Simulation summary

- SnIn2ZnN4 (space group No. 6): DFT (PBEsol) (remark: without LO-TO splitting) top zone-centre optical mode 609 cm^-1
- AlAgCo2 (space group No. 123): DFT (PBEsol) (remark: without LO-TO splitting) top zone-centre optical mode 305 cm^-1
- Ga6NiLi (space group No. 123): MACE-MPA-0 (machine-learned potential) (remark: without LO-TO splitting) top zone-centre optical mode 240 cm^-1
- Fe2NpSi2 (space group No. 139): MACE-MPA-0 (machine-learned potential) (remark: without LO-TO splitting) top zone-centre optical mode 372 cm^-1
- Cd2ZnS2Se (space group P3m1), at 6 GPa: PET-MAD-S 1.6 (machine-learned potential) (remark: without LO-TO splitting) top zone-centre optical mode 341 cm^-1
- Ce2AgAuSn2 (space group P3m1): MACE-MPA-0 (machine-learned potential) (remark: without LO-TO splitting) top zone-centre optical mode 149 cm^-1
- Y2Li2SiS6 (space group No. 9): SevenNet-0 (machine-learned potential) (remark: without LO-TO splitting) top zone-centre optical mode 506 cm^-1
- AgKF2 (space group No. 51): DFT (PBEsol) (remark: without LO-TO splitting) top zone-centre optical mode 308 cm^-1
- Co3Pd (space group Pmmn): EAM (force field) (remark: without LO-TO splitting) top zone-centre optical mode 288 cm^-1
- Sr2PdH4 (space group I4/mmm): DFT (PBEsol) (remark: without LO-TO splitting) top zone-centre optical mode 1766 cm^-1
- Mn8CrVTa6 (space group No. 139): r2SCAN meta-GGA (remark: without LO-TO splitting) top zone-centre optical mode 329 cm^-1
- InFeMnV (space group No. 216): MACE-MPA-0 (machine-learned potential) (remark: without LO-TO splitting) top zone-centre optical mode 223 cm^-1